Computed values

r²SCAN run on rhombohedral Ni₃Li₂Si (R3̄m) finished: density = 4.987 g/cm³, mean distance to the nearest neighbour = 2.413 Å, lattice constant a = 4.795 Å, lattice constant c = 10.94 Å, mean distance from the Li site to its 16 nearest neighbours = 2.779 Å
MN15-L run on tetragonal CrSc₂N₃ (I4/mmm), at the lattice parameters of Sc₂TiN₃ finished: calculated band gap = 0.00 eV